{"compound": "diamond cubic Si", "space_group": "Fd-3m", "system": "Te on Si's site next to a vacancy of Si, charge -1, spin 1/2, about Cs symmetry, nucleus: Si with 3 Si at 2.36 to 2.40 Å, with the most spin, mean of 2 alike", "method": "r²SCAN on HSE06 geometries", "remark": "the isotropic part lacks core polarization", "isotropic ²⁹Si hyperfine coupling a [MHz]": -336, "axial ²⁹Si hyperfine coupling b (A∥ = a + 2b) [MHz]": -22.6}